| Compound | Symmetry | Method | Number of 1s electrons per hydrogen atom in filled states | Hydrogen 1s band centre (filled states only, valence band top at zero) [eV] | Number of 3p electrons per sulfur atom in filled states | Sulfur 3p band centre (filled states only, valence band top at zero) [eV] | Number of 3p electrons per chlorine atom in filled states | Chlorine 3p band centre (filled states only, valence band top at zero) [eV] |
|---|---|---|---|---|---|---|---|---|
| C6H9CdCl2N3S | P-1 | r2SCAN+rVV10 | 0.6 | -5.17 | 4.4 | -1.44 | 5.7 | -1.26 |